First-principles data

We ran r2SCAN on the Σ5 (110)/(7$\bar{1}$0) asymmetric tilt grain boundary with a [001] tilt axis in FCC Cu (remark: not checked against measurements; the cut leaves faces that lie above the crystal's plain ones) and found that its separation work is 2.83 J/m^2. We ran r2SCAN on the Σ51 (117)[1-10] symmetric tilt grain boundary in bcc Mo (remark: not checked against measurements) and found that its separation work is 4.74 J/m^2.